| crystal | system | functional | remark | result |
|---|---|---|---|---|
| heavily Mo-doped ZnO (P6₃mc) at a doping level of 5.9×10²⁰ cm⁻³ (1.39% of Zn replaced) | periodic dopant array, charge state q = 0, cell fixed to the undoped r2SCAN lattice, local symmetry 3m, no SOC | TASK on r2SCAN geometries | not checked against measurements | computed mean in-gap impurity-band position ⟨EIB⟩ − E_VBM (majority spin) 1.00 eV; computed lowest energy of the dopant-induced majority-spin band in the gap, referenced to the top of the valence band 1.00 eV; computed energy from the top of the valence band to the top of the majority-spin impurity band within the bandgap 1.01 eV; occupation of the spin-up (majority) impurity band in the bandgap 100 %; in-gap IB weight on Mo (majority spin, ↑) 70 %; contribution of the atoms neighboring Mo to the majority-spin in-gap impurity band 19 % |
| O-doped 3C-SiC (F-43m) with 6.25% of the Si sites substituted (3.0×10²¹ cm⁻³) | periodically arranged neutral dopants, cell fixed to the undoped r2SCAN one, site point group mm2, spin-orbit interaction omitted | HSE06 on r2SCAN geometries | not checked against measurements | computed mean in-gap impurity-band position ⟨EIB⟩ − E_VBM (majority spin) 0.46 eV; computed lowest energy of the dopant-induced majority-spin band in the gap, referenced to the top of the valence band 0.31 eV; computed energy from the top of the valence band to the top of the majority-spin impurity band within the bandgap 0.61 eV; occupation of the spin-up (majority) impurity band in the bandgap 100 %; in-gap IB weight on O (majority spin, ↑) 18 %; contribution of the atoms neighboring O to the majority-spin in-gap impurity band 45 % |